Calculated properties

We ran DFT-r2SCAN on a Ga atom (bonded to 4 O; 2.14 Å from the defect) at an O vacancy (charge 0; the missing O was bonded to 3 Ga; nearest metals Ga at 1.4 Å, Ga at 1.7 Å, Ga at 2.1 Å, Ga at 3.5 Å and Ga at 3.5 Å) in amorphous In-Ga-Zn oxide (In:Ga:Zn = 1:3:2) (remark: not checked against measurements; a learned potential made the glass; with the core hole its sign may differ) and found that its initial-state Ga 1s binding-energy shift (relative to its element's mean in the defect-free film) is 0.68 eV and its initial-state Ga 1s binding-energy shift (relative to the same atom without the defect) is 0.27 eV.